DFT results

Within r²SCAN+D4, AlTeBr3Cl4 (space group P3, #143) is found to have a nuclear quadrupole resonance frequency of ⁷⁹Br of 255.3 MHz.